Computed values

ZrSn$_2$SSe$_5$ (P3m1) by rVV10 -> elastic modulus C$_{13}$ 15.61 GPa, elastic modulus C$_{33}$ 35.51 GPa, elastic modulus C$_{44}$ 8.04 GPa, ν$_H$ 0.276